DFT results

rev-vdW-DF2 predicts that tetragonal Sn8InTlZn6Ba4 [I-42m, No. 121] (remark: doubtful: it includes the strain energy of another functional's geometry) has an E_form of -0.4 eV/atom.

DFT (PBEsol) predicts that Zr2Nb2Si3 [C2/m] has an E_form of -0.5 eV/atom.

MACE-MPA-0 (machine-learned potential) gives monoclinic Ru2PtCuCo2Si6 [Pm, No. 6] (remark: doubtful: it relaxed to a cell whose proportions differ from the given one's by over 8%) an E_form of -0.3 eV/atom.

WC predicts that hexagonal CoHf6Te2 [P-62m, No. 189] (remark: doubtful: it includes the strain energy of another functional's geometry) has an E_form of -0.5 eV/atom.

SevenNet-0 (machine-learned potential) predicts that hexagonal Al3CuNi2Y3 [P-62m, No. 189] has an E_form of -0.6 eV/atom.

SCAN+rVV10 gives monoclinic InAl2GaAs2Bi2 [Cm, No. 8] an E_form of -0.2 eV/atom.

HSE06 hybrid DFT predicts that monoclinic Ga3Ag5 [C2/m, No. 12] has an E_form of 0.0 eV/atom.

r2SCAN meta-GGA predicts that RaSrCaFeO6 [F-43m] has an E_form of -2.3 eV/atom.

DFT (PBEsol) gives monoclinic Ti2Te [C2/m, No. 12] an E_form of -0.5 eV/atom.

MACE-MPA-0 (machine-learned potential) predicts that GdKS2 [R-3m] has an E_form of -1.9 eV/atom.

PET-MAD-S 1.6 (machine-learned potential) predicts that Hg5S2Se2Te [C2/m] has an E_form of -0.1 eV/atom.

MACE-MPA-0 (machine-learned potential) predicts that rhombohedral TiBaO3 [R3m, No. 160] has an E_form of -3.2 eV/atom. In experiments on TiBaO3 (P4mm), the formation enthalpy is -1659.8 kJ/mol (298 K).

MACE-MPA-0 (machine-learned potential) gives trigonal Al6AuNiPt2 [P3m1, No. 156] an E_form of -0.7 eV/atom.

WC gives Cu2SnS2Te [Imm2] an E_form of -0.2 eV/atom.

vdW-DF2 gives rhombohedral In7N2P2Sb3 [R3m, No. 160] (remark: doubtful: it includes the strain energy of another functional's geometry) an E_form of 0.2 eV/atom.

HSE06 hybrid DFT predicts that tetragonal Sc2Ca3O6 [I4/mmm, No. 139] has an E_form of -3.2 eV/atom.